{"formula": "a-Al₂O₃ with a surface OH coverage of 7.2 per nm²", "case": "reaction O-H* + MoF6 → O-MoF5* + HF at a full inhibitor layer of butylphosphonic acid (bound by BuPO3H2 + OH* → PC4H10O3* + H2O; 5.4 per nm²), 1.11 nm² supercell", "xc": "optB88-vdW//r²SCAN+rVV10", "remark": "not checked against measurements; from a constrained structure, not a true saddle; one patch of a glass that a learned potential made; the reference layer relaxed to a lower form; the slab has a lower form", "inhibitor-induced shift in transition-state energy (inhibited minus uninhibited surface, each at its best site) [eV]": 5.43}
{"formula": "amorphous HfO₂ bearing 6.7 fluorine atoms per square nanometer", "case": "reaction MoO2Cl2 → MoO2Cl* + Cl* at a full inhibitor layer of butanethiol (bound by BuSH + F* → C4H9S* + HF; 4.2 per nm²), less one molecule per cell,, 1.19 nm² supercell", "xc": "rev-vdW-DF2//r²SCAN+rVV10", "remark": "not checked against measurements; an unconfirmed saddle; one patch of a glass that a learned potential made; the slab has a lower form", "inhibitor-induced shift in transition-state energy (inhibited minus uninhibited surface, each at its best site) [eV]": 0.71}
{"formula": "bare Cu(111) surface", "case": "reaction Ru(tmm)(CO)3 → Ru(tmm)(CO)2* + CO* (Ru(tmm)(CO)3 = tricarbonyl(trimethylenemethane)ruthenium) at a full inhibitor layer of acetylacetone (enol) (bound by Hacac → C5H7O2* + ½ H2; 2.7 per nm²), 1.48 nm² supercell", "xc": "r²SCAN+rVV10", "remark": "not checked against measurements; the inhibitors move aside, over an unknown barrier; the top may be a constrained point on the way into the layer", "inhibitor-induced shift in transition-state energy (inhibited minus uninhibited surface, each at its best site) [eV]": 0.89}
{"formula": "amorphous-like RuO₂ layer on Ru(0001) with 3.8 surface OH per nm² (modelling Ru's native oxide)", "case": "reaction Ru(EtCp)2 → C14H17Ru* + H* (by C-H scission, on the surface's metal atoms; Ru(EtCp)2 = bis(ethylcyclopentadienyl)ruthenium) at a full inhibitor layer of (dimethylamino)trimethylsilane (bound by SiMe3(NMe2) + H* → SiC3H9* + C2H7N; 2.5 per nm²), less one molecule per cell,, 1.57 nm² supercell", "xc": "optB88-vdW//r²SCAN+rVV10", "remark": "not checked against measurements; from a constrained structure, not a true saddle; its electronic state is in doubt; one patch of a glass that a learned potential made", "inhibitor-induced shift in transition-state energy (inhibited minus uninhibited surface, each at its best site) [eV]": 0.36}
{"formula": "amorphous MoO3 with 4.1 OH per nm² (a model of molybdenum's native oxide)", "case": "reaction Ru(tmm)(CO)3 → Ru(tmm)(CO)2* + CO (Ru(tmm)(CO)3 = tricarbonyl(trimethylenemethane)ruthenium) at a full inhibitor layer of 3-hexyne (bound by hexyne + H* → C6H11*; 2.7 per nm²), 1.46 nm² cell", "xc": "HSE06-D3(BJ)//r²SCAN+rVV10", "remark": "not checked against measurements; an unconfirmed saddle; one patch of a glass that a learned potential made", "inhibitor-induced shift in transition-state energy (inhibited minus uninhibited surface, each at its best site) [eV]": 0.54}